Calculated properties

gas-phase ligand exchange Cu(acac)2 + SiH(CH3)3 → CuH(acac) + Si(CH3)3(OC(CH3)(CHC(CH3)(O))), acac: acetylacetonate by ωB97X-D3(BJ) -> Cu–O bond distance (reacting bond, first reactant) 1.92 Å, Mayer bond order of the reacting Cu-O bond in the first reactant 1.16, q_Hirshfeld(Cu) in the first reactant 0.65 e, Si–H bond length (reacting bond, second reactant) 1.49 Å, Si–H Mayer bond order in the second reactant (reacting bond) 0.94, Hirshfeld charge on Si in the second reactant 0.36 e
reactant complex of the gas-phase ligand exchange Cu(P(CH3)3)(acac) + Si2H6 → CuH(P(CH3)3) + CH3C(O)CHC(CH3)OSiH2SiH3, singlet; acac: acetylacetonate by ωB97X-D3(BJ) -> copper–oxygen distance for the bond that the reaction cleaves 2.00 Å, Mayer bond order of the Cu–O bond broken in the reaction 0.76, silicon–hydrogen distance for the bond that the reaction cleaves 1.49 Å, Mayer bond order of the Si–H bond broken in the reaction 0.89, Cu–H separation for the bond created by the reaction 2.19 Å, Cu-H MBO (bond formed on reaction) 0.06